Calculated properties

Within LDA on r2SCAN+rVV10 geometries, a vacuum-separated Hf0.5Zr0.5O2 (001) slab containing 8 cation planes and constructed from the tetragonal structure (space group P42/nmc) (indexed on a 3.6 × 3.6 × 5.2 Å cell, Hf and Zr in alternate planes, with 2 H2O taken up on each face per 26 Å² cell) (remark: not checked against measurements; it may have no barrier to the lower form; sensitive to the arrangement of H; only metastable) is found to have a magnitude of the difference between its faces' vacuum levels of 0.78 eV.